First-principles data

Task: estimate the PBEsol ΔSCF on r2SCAN+rVV10 geometries result for a surface Si atom (bonded to Cl and 2 Si, and to O of the adsorbate; 1.9 Å below the adsorbate-free surface's top heavy atom) beside reacted EtCOOH (inserted into a surface Si-Si bond) on Cl-terminated Si(100)-(2×1) (one Cl per dimer atom) (surface concentration Γ = 0.85 nm⁻²) (remark: other products may be lower).
Answer: Si 2p3/2 XPS binding energy referred to the vacuum level of the surface before adsorption and calibrated to a single measured peak 106.35 eV and ΔBE(Si 2p3/2) vs. the substrate peak 1.34 eV